compound; symmetry; case; method; remark; result; observed
tungsten disulfide; -; atomically thin sheet, uniaxial strain εxx = +3%, x ∥ shortest lattice vector; DFT-PBE; -; "N(E) within ~0.2 eV of EF 0.331 states/eV per atom; energy relative to the unstrained structure 7.753 meV per atom; uniaxial stress (tension positive) 2.673 N/m"; -
ZrCd2; I4/mmm; +3% biaxial strain in (001), no Poisson relaxation; DFT-PBE; -; frequency of the lowest Γ-point optical mode (negative values denote imaginary frequencies) 76.30 1/cm; -
K2NaGaAs2; Ibam; -2% (001) biaxial strain; PBE0@PBE; -; theoretical band gap 2.4 eV; -
ordered Ge0.75Si0.25O2; P2/m; +2% (100) biaxial strain; PET-MAD-S 1.6+D3(BJ) (machine-learned potential); -; "energy relative to the unstrained structure 10.34 meV per atom; average in-plane stress (σxx + σyy)/2 (tensile > 0) 9.238 GPa"; -
2H-YCuO2; P63/mmc; at 6 GPa; DFT-PBE; doubtful; harmonic mean of the directional hole effective masses 1.688 mₑ; -
GeInSbS4; I-4m2; -; RPBE; -; atomic volume 24 A^3/atom; -
Pr3FeGeSi; Pnma; -; DFT-PBE; -; atomic volume 25 A^3/atom; -
hcp ruthenium; P6_3/mmc; -0.8% (10-10) biaxial strain; DFT-PBE; -; "N(E) within ~0.2 eV of EF 0.801 states/eV per atom; average Fermi velocity 6.772 10⁵ m/s; energy relative to the unstrained structure 3.685 meV per atom; average in-plane stress (σxx + σyy)/2 (tensile > 0) -5.394 GPa"; -
InAlSn4C2; P-6m2; -; DFT-PBEsol; -; "volumetric mass density 6.869 g/cm3; average nearest-neighbor distance ⟨dNN⟩ 2.573 angstrom; a-axis length 3.389 angstrom; c lattice constant 15.57 angstrom; average distance from the C site to its 6 nearest neighbors 2.390 angstrom"; -
In2AlAs3; Imm2; -; DFT-PBE; doubtful: the gap is so narrow that the bands may be crossed or inverted; theoretical band gap 0.1 eV; -
Ru6Ge2Si; P-6; +1% biaxial strain in the (0001) plane; WC; -; N(E) within ~0.2 eV of EF 0.814 states/eV per atom; -
HgAs2O6; P-31m; +2.25% biaxial strain in the (0001) plane; r2SCAN+rVV10; -; "energy relative to the unstrained structure 13.56 meV per atom; average in-plane stress (σxx + σyy)/2 (tensile > 0) 8.546 GPa"; -
strontium hydride; Fm-3m; -; DFT-PBE; -; "frequency of the lowest Γ-point optical mode (negative values denote imaginary frequencies) 595.4 1/cm; mean electronic dielectric constant ε∞ 3.599; directionally averaged long-wavelength refractive index 1.897; refractive index difference ne − no 0.000"; -
boron nitride; F-43m; +1.5% (111) biaxial strain; DFT-PBEsol; -; "a-axis length 3.641 angstrom; volumetric mass density 3.417 g/cm3; average nearest-neighbor distance ⟨dNN⟩ 1.560 angstrom; shortest N–neighbor distance in the first coordination shell 1.560 angstrom; maximum distance from N to its first-shell neighbors 1.582 angstrom; perpendicular strain ε⊥ along the (111) normal -0.242 %"; "BN (zinc blende, F-43m): a = 3.615 Å (high-pressure form); unstrained BN (cubic (cBN), F-43m): density = 3.43 g/cm³ (293 K)"
HfTiSi2C4; P3m1; +3% biaxial strain in the (0001) plane; GW (G0W0 from PBE); -; theoretical Eg^dir 1.657 eV; -
MnNiAg2; P4/mmm; -; DFT-PBE; without LO-TO splitting; highest Γ-point phonon frequency 196 1/cm; -
ordered ZnS0.75Se0.25; P3m1; -; DFT (LDA); -; theoretical band gap 1.5 eV; -
RbYOTe; Pmm2; -; DFT (r2SCAN); -; average electron effective mass 0.41 mₑ; -
WSnSi; Cm; -; DFT (LDA); -; N(E) within ~0.4 eV of EF 0.248 states/eV per atom; -
ordered Hf0.5Zr0.5S2; -; atomically thin sheet; DFT-PBE; -; IP 6.5 eV; -
β-silicon nitride; -; +2.4% [1-100] uniaxial strain; DFT-PBE; -; average electron effective mass 0.51 mₑ; Si3N4 (amorphous): electron mass = 0.5 m_e (film, approximate value)
Pb3GeSn2; P3m1; -; PET-OMat-S (machine-learned potential); -; atomic volume 38 A^3/atom; -
Sc3CoBC3; Cm; -; DFT (LDA); -; theoretical band gap 0.0 eV; -
KLi2AuO2; I4mm; +0.5% [110] uniaxial strain; SevenNet-0 (machine-learned potential); -; "energy relative to the unstrained structure 0.080 meV per atom; uniaxial stress (tension positive) 0.319 GPa"; -
SrCuP; P63/mmc; -; DFT-PBE; -; N(E) within ~0.2 eV of EF 0.106 states/eV per atom; -
Cu2InAlO4; Imm2; +0.5% (100) biaxial strain; SevenNet-0+D3(BJ) (machine-learned potential); -; "energy relative to the unstrained structure 0.631 meV per atom; average in-plane stress (σxx + σyy)/2 (tensile > 0) 1.678 GPa"; -
Cu; Fm-3m; -; DFT-PBEsol; -; "volumetric mass density 9.300 g/cm3; average nearest-neighbor distance ⟨dNN⟩ 2.522 angstrom; a-axis length 3.567 angstrom; average distance from the Cu site to its 12 nearest neighbors 2.522 angstrom"; density = 8.93 g/cm³ (cubic, 298 K), a = 3.61 Å (cubic)
MnFePtNi; P4mm; -; MACE-MPA-0 (machine-learned potential); -; frequency of the lowest Γ-point optical mode (negative values denote imaginary frequencies) 100.3 1/cm; -
ordered W0.5Mo0.5O3; -; atomically thin sheet; DFT-PBEsol; doubtful; IP 8.7 eV; -
Sc4InBN6; Cm; -; PET-OMAD-S (machine-learned potential); -; ΔEf -1.2 eV atom⁻¹; -
L12 NbCo3; Pm-3m; -; DFT-PBE; -; frequency of the lowest Γ-point optical mode (negative values denote imaginary frequencies) 183.6 1/cm; -
ThRu2Sn2; I4/mmm; -; DFT (r2SCAN); -; N(E) within ~0.2 eV of EF 0.455 states/eV per atom; -